Simulation summary

Ta + Re system (two neutral atoms in free space), lowest unrestricted SCF solution located by scalar-relativistic r2SCAN (remark: spin-contaminated, so the true ground state's may differ) => net number of unpaired electrons at 1.4 Å 0.00, net number of unpaired electrons at 1.5 Å 0.00, net number of unpaired electrons at 2 Å 0.00
Lu + Ir system (two neutral atoms in free space), lowest unrestricted SCF solution located by scalar-relativistic ωB97M-V (remark: unlike r2SCAN's) => net number of unpaired electrons at 0.6 Å 0.00, net number of unpaired electrons at 0.8 Å 0.00
F + As system (two neutral atoms in free space), lowest unrestricted SCF solution located by scalar-relativistic r2SCAN => net number of unpaired electrons at 0.45 Å 2, net number of unpaired electrons at 0.5 Å 2, net number of unpaired electrons at 0.6 Å 0.00, net number of unpaired electrons at 0.7 Å 2, net number of unpaired electrons at 0.8 Å 2, net number of unpaired electrons at 0.9 Å 2
Ga + Re system (two neutral atoms in free space), lowest unrestricted SCF solution located by scalar-relativistic MP2 (remark: less sure, as one determinant describes the pair poorly; unlike r2SCAN's) => net number of unpaired electrons at 1.4 Å 2